First-principles data

When Fe3OF5 (Cmmm) is calculated with r2SCAN+U, the bulk modulus is 123 GPa.
When LiFe4CrO8 (C2/m) is calculated with HSE, the sizes of the largest moments within atomic spheres (Fe) is 4.00 μB and the sizes of the largest moments within atomic spheres (Cr) is 2.40 μB.
When RuZr4Sc (C2/m) is calculated with r²SCAN, the energy of formation is -0.20 eV/atom.
When Co2USi2 (I4/mmm) is calculated with r²SCAN, the resistivity times mean free path along worst axis is 16.1 ×10⁻¹⁶ Ω m² and the spin polarisation of current is -71 %.
We ran r2SCAN+rVV10 on UCeH2Br4 (P-6m2) and found that its energy of formation is -1.55 eV/atom.
We ran HSE on Ba2PdO2F2 (I4/mmm) and found that its calculated least direct gap is 1.66 eV.
When Rb5SbO4Cl2 (Amm2) is calculated with r2SCAN+rVV10, the electron mass (along b) is 0.51 m_e, the electron mass (along c) is 0.55 m_e and the electron mass (along a) is 0.62 m_e.
We ran GW (G0W0 from r2SCAN) on AgSrSF (P4/nmm) and found that its calculated band gap is 2.65 eV.